Computed values

With r2SCAN+rVV10, we obtain for a free-standing (112) slab of tetragonal (P42/nmc) HfO<sub>2</sub> with 8 cation layers (indices for (a, b, c) = (3.6, 3.6, 5.2) Å, 4 H<sub>2</sub>O(ads) per 36 Å² on each side) (remark: this method missed its lab check; it may have no barrier to the lower form; only metastable) a γ<sub>surf</sub> (mean of both faces, relative to the crystal and free H2O at 0 K) of -0.56 J m-2 and an integral adsorption energy per H<sub>2</sub>O, starting from the uncovered film (negative for exothermic uptake) of -1.500 eV.

With rev-vdW-DF2, we obtain for HCN(ads) on TiSi(210) (Si-term., b < c < a) (remark: this method missed its lab check on binding energies) a harmonic free energy of adsorption at 10 Pa and 200 °C of -0.56 eV, a harmonic free energy of adsorption at 10 Pa and 300 °C of -0.30 eV and a harmonic free energy of adsorption at 10 Pa and 400 °C of -0.04 eV.

Calculations on the fcc Cu(111) / 1 atomic plane of rock-salt TiN(001) / fcc Cu(111) junction (written from the bottom layer up, lattice-matched with 5:3:5 surface cells, strains up to 2.3%, close-packed rows misoriented by 14° at the lower interface and 14° at the upper, upper lead in the same crystal orientation as the lower) with PBEsol (remark: the same calculation in r2SCAN missed its lab check; an idealized interface) yield an interface work of adhesion, TiN/top Cu of 1.84 J m-2.

With r2SCAN, we obtain for the silicon interstitial (Si<sub>i</sub>) in wurtzite gallium nitride (space group P6<sub>3</sub>mc) (q = +4) a d<sub>NN</sub>(Si–N) of 1.72 Å, a radial force constant of the shortest Si–N pair of 17.9 eV/Å², a 2nd to 3rd shortest Si–N interatomic distance of 1.78 Å, a Si–N stretching force constant for the 2nd to 3rd nearest N atoms of 11.4 eV/Å², a Si–N distance (4th nearest N atom) of 1.80 Å and a bond-stretching force constant k between Si and its 4th closest N atom of 9.7 eV/Å².

Calculations on the surface reaction CH<sub>2</sub>C(C)C(CH)CH<sub>2</sub>* + O* ⟶ CH<sub>2</sub>C(C)C(C)CH<sub>2</sub>* + OH* on the Ru(10-15) slab with r2SCAN+rVV10//rev-vdW-DF2 (remark: not checked against measurements) yield an energy of reaction with all species adsorbed separately of -0.06 eV.

With r2SCAN, we obtain for ruthenium replacing zirconium (RuZr) in zirconium nitride (space group Fm-3m) (rich limits from the elemental reference phases or the onset of spontaneous vacancy formation, neglecting secondary compound phases) (remark: not checked against measurements) a Ru impurity formation energy in the Zr-rich limit, referenced to bulk Ru of 4.39 eV and a Ru impurity formation energy in the N-rich limit, referenced to bulk Ru of 2.17 eV.

With HSE06 + Boltzmann transport with a constant relaxation time, we obtain for intermetallic LuNiSn<sub>4</sub> (space group Cmmm) (r2SCAN-optimized geometry with lattice parameters a < c < b) (remark: the same calculation in r2SCAN missed its lab check on Hall coefficients for a constant mean free path; a component's sign depends on the scattering that is assumed; so anisotropic that a polycrystal's value can lie far from the mean) an ordinary low-field Hall coefficient R<sub>H</sub> for B ∥ a at 295 K (negative for electrons) of 8.41 ×10⁻¹⁰ m³/C, a weak-field ordinary Hall coefficient at 295 K with the magnetic field along the b axis of -0.689 ×10⁻¹⁰ m³/C, a normal Hall coefficient at 295 K in a weak magnetic field parallel to c (negative for n-type conduction) of 8.36 ×10⁻¹⁰ m³/C and a low-field ordinary Hall constant at 295 K, averaged over field directions (positive if hole-like) of 5.36 ×10⁻¹⁰ m³/C.

With LAK on r2SCAN geometries, we obtain for an O atom (bonded to 2 In and 1 Ga; 1.57 Å from the defect) at interstitial H (charge -1; as a hydroxyl; nearest metals Ga at 2.3 Å, In at 2.4 Å, Ga at 2.4 Å, Ga at 2.6 Å and In at 3.0 Å) in amorphous-phase InGaZnO<sub>4</sub> (remark: such values missed their lab check; a learned potential made the glass; metals trap two of the electrons, and in HSE06 such forms are almost never as stable as charge +1; includes a lasting rearrangement of the glass) a ¹⁷O quadrupolar coupling constant C_Q of 4.28 MHz.

Calculations on N occupying the oxygen site in a-In<sub>2</sub>O<sub>3</sub> (4-fold O site, pre-defect In–O distances 2.06/2.08/2.19/2.24 Å) with HSE06 (relaxed in HSE06) (remark: a learned potential made the glass; not checked against measurements, and a related check on crystals missed; one site in one model) yield a correlation energy U of -0.37 eV.

With r2SCAN + Boltzmann transport with a constant mean free path, we obtain for HfOsP (space group P-62m) (r2SCAN structure) (remark: this method missed its lab check; a component's sign depends on the scattering that is assumed; so anisotropic that a polycrystal's value can lie far from the mean) an ordinary low-field Hall coefficient R<sub>H</sub> for B ∥ a at 295 K (negative for electrons) of 1.07 ×10⁻¹⁰ m³/C, a normal Hall coefficient at 295 K in a weak magnetic field parallel to c (negative for n-type conduction) of 15.8 ×10⁻¹⁰ m³/C and a low-field ordinary Hall constant at 295 K, averaged over field directions (positive if hole-like) of 5.99 ×10⁻¹⁰ m³/C.

Calculations on an isolated pair of neutral Be and Cr atoms (lowest electronic state found, relative to the separate atoms) with scalar-relativistic r2SCAN (remark: not checked against measurements) yield an interaction energy at a separation of 0.3 Å of 896.6 eV, an interaction energy at a separation of 0.35 Å of 613.3 eV, an interaction energy at a separation of 0.4 Å of 436.2 eV, an interaction energy at a separation of 0.45 Å of 321.1 eV, an interaction energy at a separation of 0.5 Å of 242.6 eV and an interaction energy at a separation of 0.6 Å of 143.1 eV.

With PBEsol (partly with r2SCAN force constants) + T-matrix and Boltzmann transport, we obtain for arsenic replacing silicon (AsSi) in 3C-silicon carbide (defects of charge +1 at 1×10²⁰ cm⁻³, 300 K, single-mode relaxation time approximation, no scattering by free electrons or holes) (remark: the same calculation in r2SCAN missed its lab check on dopants that give free carriers; the defect's scattering is probably a little low; may not be converged in the phonon mesh) a vibrational frequency below which modes carry 50% of the phonon heat flux of 3.3 THz and a Λ<sub>ph</sub> at 50% cumulative κ<sub>ph</sub> of 790 nm.